When S replacing Ti at the (011) twin boundary of C54-type TiSi2 (0.88 solute atoms per nm², with a the shortest axis and c the longest) is calculated with r2SCAN meta-GGA, the minimum S-Si internuclear distance is 2.26 Å, the minimum S-Ti internuclear distance is 2.67 Å, the QTAIM (Bader) atomic charge of the S solute is -1.17 e and the segregation-induced normal expansion of the grain boundary, relative to the undecorated boundary is 0.04 Å.